Simulation summary

Calculations on rhombohedral scandium indium gallium oxide ScIn2GaO6 in R3, No. 146 with r2SCAN meta-GGA yield an average electron effective mass of 0.30 m_e.
With DFT (PBEsol), we obtain for a 2D slab of barium indium telluride BaIn2Te4 an average electron effective mass of 0.31 m_e.
Calculations on trigonal ordered WS0.5Se1.5 in P3m1, No. 156 (-0.5% uniaxial strain along [1-100]) with r2SCAN meta-GGA (remark: doubtful) yield an average electron effective mass of 0.46 m_e.
Calculations on orthorhombic GeSi2O6 in C222, No. 21 (+1% uniaxial strain along [100], other dimensions held) with r2SCAN meta-GGA yield an average electron effective mass of 0.53 m_e.